Calculated properties

Q: What does r2SCAN+rVV10 give for monoclinic Ag$_2$HgSiSe$_2$S$_2$ in #5?
A: The computed band gap E$_g$ is 0.8 eV.

Task: estimate the r²SCAN result for the (10-10) surface of TiP-type HfAs in P63/mmc.
Answer: workfunction 4.1 eV

Task: estimate the r²SCAN result for CaCd3O4 in Cmmm.
Answer: ρ$_{calc}$ 6.95 g/cm^3 and E$_{compound}$ − E$_{competing}$ phases 2 meV/atom

Task: estimate the r2SCAN, from the Fermi surface result for CsCl-type ScAl.
Answer: ⟨ω$_p$⟩ 3.67 eV

Q: What does HSE06 give for Ca2BiF in Cmcm?
A: The computed E$_g$^dir is 1.01 eV and the computed band gap with SOC is 0.72 eV.

Q: What does r2SCAN+rVV10 give for orthorhombic Ba$_6$NiAg$_2$ in #38?
A: The heat of formation is 0.0 eV atom⁻¹.

Task: estimate the r²SCAN result for rhombohedral GdBN$_2$ in #167.
Answer: bulk modulus B$_0$ 165 GPa

Task: estimate the r²SCAN result for rhombohedral MgHgTe$_2$ in #160.
Answer: total magnetic moment per atom 0.0 μB per atom

Q: What does r2SCAN, for the best-conducting or the mean polarisation give for erbium uranium carbide (Er4UC4) in I4/m (remark: above a zero of ε1 at 0.67 eV that is too damped to count)?
A: The lowest plasmon energy (best-conducting or mean polarization) is 9.00 eV.

Task: estimate the r²SCAN result for the (11$\bar{2}$) surface of monoclinic Na$_2$ZrTeO$_6$ in #14.
Answer: surface energy σ 1.4 J m-2

Q: What does Ziman's formula (on r2SCAN's electron-phonon coupling, with PBEsol's spin-orbit correction) give for orthorhombic Sr$_2$Pt$_3$ in #64?
A: The temperature coefficient of the phonon-limited resistivity at 300 K (r2SCAN, with any spin-orbit correction) is 0.343 % per K.

Q: What does r2SCANh, of the electrons alone, at long wavelengths give for orthorhombic strontium thioaluminate in #70?
A: The optical birefringence is 0.106 and the refractive index is 2.038.

Task: estimate the r2SCAN+rVV10 result for α-tin monoxide in #129.
Answer: heat of formation -1.4 eV atom⁻¹
Experimentally, it has a formation enthalpy of -286 kJ/mol (tetragonal).

Q: What does rev-vdW-DF2 give for NaMgSb in P4/nmm?
A: The heat of formation is -0.5 eV atom⁻¹.

Q: What does r²SCAN give for orthorhombic YMoC$_2$ in #62?
A: The computed band gap E$_g$ is 0.0 eV.

Task: estimate the HSE06 result for monoclinic Mg$_2$V$_4$O$_9$ in #15.
Answer: average volume per atom 10 Å3/atom

Q: What does r²SCAN give for the (10-16) surface of Ni2TiSi in P63/mmc (no spin)?
A: The workfunction is 4.0 eV.

Q: What does HSE06 give for LiAlTiO4 in P4322 (temperature: 300)?
A: The κ$_{ph}$ at 300 K along the most thermally conductive direction, from the BTE at the HSE06 level is 7.00 W/(m K), the isotropic average of κ$_l$ at 300 K in the absence of isotopic disorder (HSE06 Boltzmann transport calculation) is 6.68 W/(m K), the proportion of heat-carrying phonon scattering due to 4-phonon interactions at 300 K (Peierls-Boltzmann equation, HSE06 hybrid functional) is 6.9 %, the mean free path above which phonons carry half of the heat at 300 K (Boltzmann transport, HSE06) is 64.3 nm, the a-axis lattice thermal conductivity at 300 K (BTE, HSE06) is 6.47 W/(m K) and the κ$_L$ along b at 300 K (BTE, HSE06) is 6.47 W/(m K).

Task: estimate the HSE06, with r2SCAN's spin-orbit correction result for monoclinic Zn$_2$Sn$_3$O$_8$ in #12.
Answer: computed absorber energy bandgap (E$_g$) in the photodiode 3.13 eV

Task: estimate the r²SCAN result for monoclinic LiSrMgSiN$_3$ in #12.
Answer: average volume per atom 12 Å3/atom

Task: estimate the r2SCAN+rVV10 result for the (211) surface of MgZnSn2Sb4 in I-4.
Answer: surface energy σ 0.6 J m-2

Task: estimate the r2SCAN+rVV10 result for Ag2Cu2TiS4 in I-42m.
Answer: ρ$_{calc}$ 4.91 g/cm^3, E$_{compound}$ − E$_{competing}$ phases 0 meV/atom and atomization energy per atom 4.19 eV atom⁻¹

Task: estimate the phonons alone in r2SCAN, at 300 K result for rhombohedral yttrium monoxide in #166.
Answer: electronic mean free path ℓ at T = 300 K from r²SCAN, with any spin–orbit coupling correction included 13.8 nm and phonon contribution to the electrical resistivity at 300 K at the r2SCAN level, with any spin-orbit coupling (SOC) correction included 40.95 μΩ·cm

Q: What does r²SCAN give for monoclinic Cu$_2$MnTe$_3$ in #11?
A: The heat of formation is -0.2 eV atom⁻¹.